## MoO2Br adsorbed on Mo(321)
RPBE//rev-vdW-DF2 results
remark: the same calculation in rev-vdW-DF2 missed its lab check on binding energies; some starts fell apart, so it may be short-lived
adsorption free energy in the harmonic approximation at 200 °C and 10 Pa: -3.50 eV
adsorption free energy in the harmonic approximation at 300 °C and 10 Pa: -3.20 eV
adsorption free energy in the harmonic approximation at 400 °C and 10 Pa: -2.90 eV

## HBr adsorbed on an aluminum-terminated γ-TiAl(110) slab
r²SCAN+rVV10//rev-vdW-DF2 results
remark: the same calculation in rev-vdW-DF2 missed its lab check on binding energies; the slab's lower magnetic state isn't used
adsorption free energy in the harmonic approximation at 200 °C and 10 Pa: 0.72 eV
adsorption free energy in the harmonic approximation at 300 °C and 10 Pa: 0.92 eV
adsorption free energy in the harmonic approximation at 400 °C and 10 Pa: 1.12 eV